Simulation summary

Q: What does rev-vdW-DF2 give for Ti(HCl)CpN adsorbed on N/Ti-terminated TiN(100) (remark: some starts fell apart, so it may be short-lived)?
A: The longest Ti-C bond length within the adsorbate is 2.54 Å, the longest C-C bond length within the adsorbate is 1.43 Å, the Ti-Cl bond length within the adsorbate is 2.51 Å, the Cl-H bond length within the adsorbate is 1.31 Å and the Ti-N bond length within the adsorbate is 1.62 Å.

Task: estimate the rev-vdW-DF2 result for Ti(cyclo[CCHCHCHCH])(N(CH3)2)3 adsorbed on Si-terminated C54-TiSi2(111) (remark: the surface itself rearranges).
Answer: longest Ti-C bond length within the adsorbate 2.41 Å and longest C-C bond length within the adsorbate 1.46 Å